Calculated properties

Crystal, System, Theory, Remark, Result
amorphous SiO₂ slab terminated with OH at an areal density of 4.1 nm⁻², "etch step (*O)2SiF2 + HBr(g) → (*O)SiBrF2 + *OH (HBr breaking the Si-O back bond; once the site has reacted with 1 HF), attack on the 1.61 Å bond of the Si with pre-reaction bonds to F (1.57, 1.58 Å) and O (1.60, 1.61 Å), in a cell of 1.45 nm²", r²SCAN+rVV10, "one patch of a glass that a learned potential made; one site of one small amorphous model; the surface is metastable, as it has a lower form", highest occupied level of the slab relative to the vacuum level before reaction -8.03 eV; lowest unoccupied orbital energy of the initial slab on the absolute vacuum scale -1.70 eV; change in outward dipole moment per cell from the initial surface to the transition state -0.23 e Å
β-Si3N4(0001) with 6.0 NH2 and 6.0 NH per nm², "reaction N-H* + SiH2(NEt2)2 → N-SiH(NEt2)2* + H2 (first ligand exchange), 1.50 nm² cell", r²SCAN+rVV10, -, position of the slab's highest filled level on the vacuum scale following the reaction and release of any volatile product -4.32 eV; slab LUMO energy relative to vacuum after the reaction step (any gaseous product removed) -0.58 eV; change in outward dipole moment per cell from the pre-reaction to the post-reaction surface (any gaseous product removed) -0.07 e Å
"bare buckled-dimer Ge(100), p(2×2) cell, following fluorine adsorption to 4.7 × 10¹⁴ cm⁻²", surface unit cell of 1.28 nm², r²SCAN+rVV10, this method missed its lab check on level shifts, valence band maximum of the slab relative to vacuum -6.68 eV; absolute conduction band edge energy of the slab (vacuum scale) -5.85 eV
(2×1)-reconstructed Si(100) surface with each dimer atom capped by a single Cl, "etch step (*Si)2(*SiCl)Si• + SF6(g) → (*Si)2(*SiCl)SiF + SF5(g) (the dangling bond taking F from SF6), 1.18 nm² supercell", r²SCAN+rVV10, "its k-points omit Γ, so the gap may be too wide", "highest occupied level of the slab relative to the vacuum level before reaction -6.07 eV; lowest unoccupied orbital energy of the initial slab on the absolute vacuum scale -4.94 eV; highest occupied eigenvalue of the reacted slab, referenced to the vacuum level, with no gas-phase products present -6.27 eV"